Calculated properties

PBEsol gives Sr2AuO2Br (R-3m) an electron effective mass of 0.60 m_0.

r2SCAN predicts that As2Au2CsK3 (Pm) has an electron effective mass of 0.34 m_0.

HSE06+D3(BJ) predicts that Cl6Hg2Mg (C2/m) has an electron effective mass of 0.42 m_0.

HSEsol predicts that InO4RhZn (Imma) has an electron effective mass of 0.49 m_0.

r2SCAN+D4 gives AgCdCl3 (P-31m) an electron effective mass of 0.35 m_0.

r2SCAN gives MgSiO3 (R3c) an electron effective mass of 0.44 m_0.

r2SCAN gives F6SrZr (Fm-3m) (remark: doubtful) an electron effective mass of 3.52 m_0.

PBEsol gives CaMgPH (P4/nmm) an electron effective mass of 0.40 m_0.